Simulation summary

crystal, symmetry, case, functional, energy of formation [eV]
Ca2CdI6, C2/m, "neutral I vacancy (next to 2 Ca and 1 Cd), 27-atom cell, from the pure elements", r2SCAN+D3(BJ), 3.42